DFT results

formula & system & method & remark & core-level Hf 4f7/2 binding energy (from the vacuum level of the adsorbate-free surface, calibrated to one measured line) [eV] \\
\hline
(001) facet of monoclinic-phase HfO2, fluorinated to 7.6 bridging F per nm² & surface Hf atom (bonded to 4 O and 2 F, and to F of the adsorbate; 1.0 Å below the adsorbate-free surface's top heavy atom) beside reacted MoF6 (split into F5Mo (on Hf and O) and F (on Hf)), surface coverage 0.95 nm⁻² & r²SCAN ΔSCF on r²SCAN+rVV10 geometries & its lab check passed, but had no case like this; one of several forms of this termination; the surface is metastable, as it has a lower form; its calibration, in a metal, may not carry over; other products may be lower; less sure for a transition metal in a compound & 22.72 \\